Calculated properties

When orthorhombic MoPt3Si4 in Pnma is calculated with r²SCAN, the electric field gradient (EFG) V_zz at molybdenum nuclei is -3.62 ×10²¹ V/m², the EFG asymmetry parameter η at the Mo site is 0.83, the abs(C_Q) for Mo is 1.93 MHz and the Mo NQR frequency ν_NQR (highest line) is 0.524 MHz.
We ran r²SCAN on orthorhombic Fe2Pd3 in Cmcm and found that its electric field gradient (EFG) V_zz at iron nuclei is 0.64 ×10²¹ V/m² and its EFG asymmetry parameter η at the Fe site is 0.07.
We ran r²SCAN on orthorhombic CaMgSi2 in Pnma and found that its electric field gradient (EFG) V_zz at calcium nuclei is -1.46 ×10²¹ V/m², its EFG asymmetry parameter η at the Ca site is 0.93, its abs(C_Q) for Ca is 1.44 MHz, its Ca NQR frequency ν_NQR (highest line) is 0.280 MHz, its electric field gradient (EFG) V_zz at magnesium nuclei is 0.57 ×10²¹ V/m² and its EFG asymmetry parameter η at the Mg site is 0.72.
We ran r2SCAN+rVV10 on trigonal Nb3Cl8 in P-3m1 and found that its electric field gradient (EFG) V_zz at niobium nuclei is 2.38 ×10²¹ V/m², its EFG asymmetry parameter η at the Nb site is 0.87, its abs(C_Q) for Nb is 18.4 MHz and its Nb NQR frequency ν_NQR (highest line) is 2.87 MHz.
When orthorhombic Ca2PtO4 in Pbca is calculated with r²SCAN, the electric field gradient (EFG) V_zz at calcium nuclei is -2.24 ×10²¹ V/m², the EFG asymmetry parameter η at the Ca site is 0.83, the abs(C_Q) for Ca is 2.21 MHz and the Ca NQR frequency ν_NQR (highest line) is 0.438 MHz.
We ran r²SCAN on tetragonal Cu3S2 in P-421m and found that its electric field gradient (EFG) V_zz at sulfur nuclei is -3.40 ×10²¹ V/m², its EFG asymmetry parameter η at the S site is 0.59, its abs(C_Q) for S is 5.70 MHz and its S NQR frequency ν_NQR (highest line) is 3.01 MHz.
When triclinic RbSnSeS2 in P-1 is calculated with r2SCAN+rVV10, the electric field gradient (EFG) V_zz at rubidium nuclei is 2.29 ×10²¹ V/m², the EFG asymmetry parameter η at the Rb site is 0.29, the abs(C_Q) for Rb is 7.41 MHz, the Rb NQR frequency ν_NQR (highest line) is 3.76 MHz, the electric field gradient (EFG) V_zz at tin nuclei is -5.64 ×10²¹ V/m² and the EFG asymmetry parameter η at the Sn site is 0.39.
We ran r²SCAN on hexagonal BaZnSn in P63/mmc and found that its electric field gradient (EFG) V_zz at barium nuclei is -2.32 ×10²¹ V/m², its EFG asymmetry parameter η at the Ba site is 0.00, its abs(C_Q) for Ba is 13.2 MHz, its Ba NQR frequency ν_NQR (highest line) is 6.62 MHz, its electric field gradient (EFG) V_zz at zinc nuclei is 9.74 ×10²¹ V/m² and its EFG asymmetry parameter η at the Zn site is 0.00.